compound  case  method  remark  result
β-Si₃N₄(0001) surface with 6.0 NH₂/nm² and 6.0 NH/nm²  reaction N-H* + N-Si(NH2)3* → (N)2Si(NH2)2* + NH3 (condensation; following N-H* + SiCl4 → N-SiCl3* + HCl and then N-SiCl3* + NH3 → N-SiCl2(NH2)* + HCl and then N-SiCl2(NH2)* + NH3 → N-SiCl(NH2)2* + HCl and then N-SiCl(NH2)2* + NH3 → N-Si(NH2)3* + HCl; the grafted Si is bonded to one NH of the surface), 1.50 nm² supercell  r2SCAN+rVV10  not checked against measurements; a higher saddle may lie on the way; the by-product is still bonded  reverse barrier (from the adsorbed products) 0.38 eV
threefold-coordinated Ge atom with one dangling bond and three Ge neighbours, near the interface between Al₂O₃ and Ge(001)  0.7 Å into the Ge from interface 1, the upper (001) face of Ge against Al2O3, total charge 0, reaction: among the atoms of Ge-H + HF, a step that breaks Ge-F, Ge-H, Ge-O, Al-O, O-Al and O-H and forms Ge-O, Ge-O, Ge-F, Al-O, Al-O, Al-F and H-H  DFT (r2SCAN)  one path at one site in one model; a more direct path may be much lower; an end point may not be fully relaxed; may include a change elsewhere in the stack; more than one step, with one saddle converged; not checked against measurements  reverse barrier 1.06 eV
clean anatase TiO₂ (101) surface  reaction Zr(NMe2)4 → Zr(NMe2)3* + NMe2* (dissociative adsorption), 1.16 nm² supercell  HSE06-D3(BJ)//r2SCAN+rVV10  r2SCAN+rVV10 missed its lab check on barriers; a higher saddle may lie on the way; crowded by its periodic images; the saddle covers only a later part of the step; the saddle covers only part of the step  reverse barrier 0.04 eV
oxygen vacancy near the interface between nitrided SiO₂ and the polar faces of 4H-SiC  0.6 Å into the amorphous SiO2 from interface 2, the C face, (000-1), of 4H-SiC against nitrided SiO2, total charge 0, reaction: Si-C + H2 → Si-H + H-C  RPBE  one path at one site in one model; may include a change elsewhere in the stack; not checked against measurements  reverse barrier 2.22 eV
otherwise clean Si(001)-(2×1) surface  reaction AsH* → As* + H* (decomposition of an adsorbed fragment; the group's H moves to a surface Si atom that is two bonds from its site) bridging the two atoms of one dimer (Si and Si), 2.36 nm² surface cell  RPBE//r2SCAN+rVV10  r2SCAN+rVV10 missed its lab check on barriers; a spin crossing wasn't calculated; its electronic state is in doubt; the path was followed in a higher electronic state  reverse barrier 0.71 eV
O vacancy near the o-Hf₀.₅Zr₀.₅O₂(100)/a-Al₂O₃ interface  2.3 Å into the amorphous Al2O3 from interface 1, total charge +1, reaction: H in the O vacancy → the vacancy + H on a nearby anion  HISS  one path at one site in one model; the products have a lower arrangement; not checked against measurements  reverse barrier 1.08 eV; reaction energy (final less initial state) 2.59 eV
Si dangling bond back-bonded to three O atoms near the Si(001)/SiO₂ interface, model 2  2.6 Å into the amorphous SiO2 from interface 1, total charge 0, reaction: Si• + H2O → Si-OH + H  r2SCAN+rVV10  one path at one site in one model; the bonds that change differ from those named; the products have a lower arrangement; not checked against measurements  reverse barrier 0.83 eV
bare β-Mo2N(001)  etch step *NH + HCl(g) → Cl (on 2 Mo) + *NH-H (HCl splitting its H-Cl bond; once the site has reacted with 1 HCl), 1.44 nm² cell  RPBE//r2SCAN+rVV10  not checked against measurements; a barrierless path may exist; a higher saddle may lie on the way; a lower path may exist; its electronic state is in doubt; r2SCAN+rVV10's magnetism here may be an artefact; the saddle covers only a later part of the step; the saddle covers only part of the step; the surface is metastable, as it has a lower form  reverse barrier 0.40 eV